Simulation summary

Au2ZnGa2 [P-3m1]
functional: r²SCAN
4p orbital population per Ga atom (occupied states): 2.4
Ga 4p-band center vs. EF (occupied states): -4.34 eV

C6H16Br4Cu2N2 [P2_1/c]
functional: r2SCAN+rVV10
2p orbital population per N atom (occupied states): 2.9
mean energy of the filled nitrogen 2p states measured from the valence band edge: -9.04 eV
1s orbital population per H atom (occupied states): 0.6
mean energy of the filled hydrogen 1s states measured from the valence band edge: -6.77 eV
3d orbital population per Cu atom (occupied states): 9.9
mean energy of the filled copper 3d states measured from the valence band edge: -0.83 eV

Na5CoO2S [P4/mmm]
functional: r²SCAN
3d orbital population per Co atom (occupied states): 7.5
mean energy of the filled cobalt 3d states measured from the valence band edge: -1.79 eV
2p orbital population per O atom (occupied states): 5.3
mean energy of the filled oxygen 2p states measured from the valence band edge: -4.12 eV
3p orbital population per S atom (occupied states): 5.4
mean energy of the filled sulfur 3p states measured from the valence band edge: -2.47 eV

olivine-type CaYGaO4 [Pnma]
functional: r²SCAN
2p orbital population per O atom (occupied states): 5.1
mean energy of the filled oxygen 2p states measured from the valence band edge: -1.31 eV

Ca2NiCuP2 [P-6m2]
functional: r²SCAN
3d orbital population per Ni atom (occupied states): 9.0
Ni 3d-band center vs. EF (occupied states): -1.57 eV
3d orbital population per Cu atom (occupied states): 9.7
Cu 3d-band center vs. EF (occupied states): -3.38 eV
3p orbital population per P atom (occupied states): 4.5
P 3p-band center vs. EF (occupied states): -3.21 eV

Mg4Ag15Ga [P4/mmm]
functional: r²SCAN
4d orbital population per Ag atom (occupied states): 9.9
Ag 4d-band center vs. EF (occupied states): -5.11 eV
4s orbital population per Ga atom (occupied states): 1.5
Ga 4s-band center vs. EF (occupied states): -6.31 eV
4p orbital population per Ga atom (occupied states): 2.7
Ga 4p-band center vs. EF (occupied states): -3.25 eV

La5MgIn3 [P6_3/mcm]
functional: r²SCAN
5p orbital population per In atom (occupied states): 2.2
In 5p-band center vs. EF (occupied states): -1.19 eV

MnCu2Al3 [P4/mmm]
functional: r²SCAN
3d orbital population per Mn atom (occupied states): 5.9
Mn 3d-band center vs. EF (occupied states): -2.51 eV
3d orbital population per Cu atom (occupied states): 9.7
Cu 3d-band center vs. EF (occupied states): -4.40 eV
3p orbital population per Al atom (occupied states): 2.5
Al 3p-band center vs. EF (occupied states): -4.47 eV

Y4BS3 [Cmmm]
functional: r²SCAN
4d orbital population per Y atom (occupied states): 2.0
2p orbital population per B atom (occupied states): 2.7
B 2p-band center vs. EF (occupied states): -1.14 eV
3p orbital population per S atom (occupied states): 4.7
S 3p-band center vs. EF (occupied states): -4.89 eV

C16H19NO3 [P-1]
functional: r2SCAN+rVV10
2p orbital population per N atom (occupied states): 3.2
mean energy of the filled nitrogen 2p states measured from the valence band edge: -5.17 eV

CaCoZn3 [Cmcm]
functional: r²SCAN
3d orbital population per Co atom (occupied states): 8.0
Co 3d-band center vs. EF (occupied states): -2.18 eV
3d orbital population per Zn atom (occupied states): 10
Zn 3d-band center vs. EF (occupied states): -7.47 eV

Cs2PdAt2Cl4 [I4/mmm]
functional: r2SCAN+rVV10
5p orbital population per Cs atom (occupied states): 6.0
mean energy of the filled cesium 5p states measured from the valence band edge: -7.36 eV
4d orbital population per Pd atom (occupied states): 8.7
mean energy of the filled palladium 4d states measured from the valence band edge: -2.80 eV
6p orbital population per At atom (occupied states): 5.0
mean energy of the filled astatine 6p states measured from the valence band edge: -1.49 eV

RbK2Ag3Bi2 [R-3m]
functional: r2SCAN+rVV10
4p orbital population per Rb atom (occupied states): 6.0
mean energy of the filled rubidium 4p states measured from the valence band edge: -11.81 eV
3p orbital population per K atom (occupied states): 6.0
mean energy of the filled potassium 3p states measured from the valence band edge: -14.41 eV
4d orbital population per Ag atom (occupied states): 9.9
mean energy of the filled silver 4d states measured from the valence band edge: -3.96 eV

Cs2RbMn2Cl7 [I4/mmm]
functional: r2SCAN+U+rVV10
5p orbital population per Cs atom (occupied states): 6.0
mean energy of the filled cesium 5p states measured from the valence band edge: -6.53 eV
4p orbital population per Rb atom (occupied states): 6.0
mean energy of the filled rubidium 4p states measured from the valence band edge: -8.94 eV
3d orbital population per Mn atom (occupied states): 5.2
mean energy of the filled manganese 3d states measured from the valence band edge: -2.49 eV

Sc3ZnAl3Si2 [P-62m]
functional: r²SCAN
3d orbital population per Sc atom (occupied states): 2.0
Sc 3d-band center vs. EF (occupied states): -2.13 eV
3d orbital population per Zn atom (occupied states): 9.9
Zn 3d-band center vs. EF (occupied states): -8.33 eV
3p orbital population per Al atom (occupied states): 2.5
Al 3p-band center vs. EF (occupied states): -3.94 eV

C18H4F10N2O [P1]
functional: r2SCAN+rVV10
2p orbital population per N atom (occupied states): 3.4
mean energy of the filled nitrogen 2p states measured from the valence band edge: -3.72 eV
2p orbital population per F atom (occupied states): 5.2
mean energy of the filled fluorine 2p states measured from the valence band edge: -6.65 eV

La6MnSn2S14 [P3]
functional: r²SCAN
5d orbital population per La atom (occupied states): 1.7
4f orbital population per La atom (occupied states): 0.2
mean energy of the filled lanthanum 4f states measured from the valence band edge: -1.88 eV
3d orbital population per Mn atom (occupied states): 5.3
mean energy of the filled manganese 3d states measured from the valence band edge: -2.61 eV
5s orbital population per Sn atom (occupied states): 1.1

Mg2Pd4Cu2B [I4/mmm]
functional: r²SCAN
4d orbital population per Pd atom (occupied states): 9.4
Pd 4d-band center vs. EF (occupied states): -3.65 eV
3d orbital population per Cu atom (occupied states): 9.7
Cu 3d-band center vs. EF (occupied states): -3.19 eV
2p orbital population per B atom (occupied states): 2.6
B 2p-band center vs. EF (occupied states): -5.04 eV

C5H6N2S [C2/c]
functional: r2SCAN+rVV10
2p orbital population per C atom (occupied states): 2.7
mean energy of the filled carbon 2p states measured from the valence band edge: -4.95 eV
1s orbital population per H atom (occupied states): 0.6
mean energy of the filled hydrogen 1s states measured from the valence band edge: -7.15 eV
2p orbital population per N atom (occupied states): 3.7
mean energy of the filled nitrogen 2p states measured from the valence band edge: -6.14 eV

Ag4Zn2F9 [C2/c]
functional: r²SCAN
4d orbital population per Ag atom (occupied states): 9.8
Ag 4d-band center vs. EF (occupied states): -1.52 eV
3d orbital population per Zn atom (occupied states): 10
Zn 3d-band center vs. EF (occupied states): -4.32 eV
2p orbital population per F atom (occupied states): 5.7
F 2p-band center vs. EF (occupied states): -4.01 eV

Ag8In2Ga [C2/m]
functional: r²SCAN
4s orbital population per Ga atom (occupied states): 1.5
Ga 4s-band center vs. EF (occupied states): -6.35 eV
4p orbital population per Ga atom (occupied states): 2.6
Ga 4p-band center vs. EF (occupied states): -3.25 eV

LaPdAgAu [R3m]
functional: r²SCAN
4d orbital population per Ag atom (occupied states): 9.8
Ag 4d-band center vs. EF (occupied states): -4.65 eV
5d orbital population per Au atom (occupied states): 9.6
Au 5d-band center vs. EF (occupied states): -4.69 eV

TiNi2Cu2 [Immm]
functional: r²SCAN
3d orbital population per Ti atom (occupied states): 2.9
Ti 3d-band center vs. EF (occupied states): -2.50 eV
3d orbital population per Ni atom (occupied states): 8.9
Ni 3d-band center vs. EF (occupied states): -2.04 eV
3d orbital population per Cu atom (occupied states): 9.8
Cu 3d-band center vs. EF (occupied states): -2.93 eV

K2CmF6 [Immm]
functional: r²SCAN
3p orbital population per K atom (occupied states): 6.0
mean energy of the filled potassium 3p states measured from the valence band edge: -9.85 eV
Cm 6d orbital occupancy per atom: 1.1
occupied Cm 6d band center relative to the VBM: -3.09 eV
Cm 5f orbital occupancy per atom: 6.7
occupied Cm 5f band center relative to the VBM: -1.51 eV